compound  symmetry  system  functional  theoretical bandgap energy [eV]
tetragonal Zr₃Pd₄Bi₂As₂  #121  -  GW (G0W0@r2SCAN)  0.50
cubic WIrTiAl  #216  -  PBEsol+DMFT  0.00
hexagonal Nb₄InB₂P  #187  -  r²SCAN  0.00
monoclinic ScHOSe  #11  on the lattice of YHOSe  HISS  2.92